| Crystal | Symmetry | Functional | Misfit strain for the best symmetry-preserving match to Si(001) [%] | Smallest commensurate supercell area on Si(001) with at most 2% strain [Å²] | Lattice mismatch strain with Si(001) for the best simple match that retains symmetry [%] | in-plane strain for the best simple epitaxial match to the silicon (001) substrate [%] |
|---|---|---|---|---|---|---|
| tetragonal TcFeAl | I4mm, no. 107 | r2SCAN | 6.5 | 74 | 6.5 | 6.5 |
| KBiF4 | #123 | r2SCAN | 3.3 | 148 | 3.3 | 3.3 |